Within SCAN, rhombohedral Ba3SiN3 in R-3, #148 (remark: doubtful: it includes the strain energy of another functional's geometry) is found to have a ΔE_f of -0.95 eV atom⁻¹.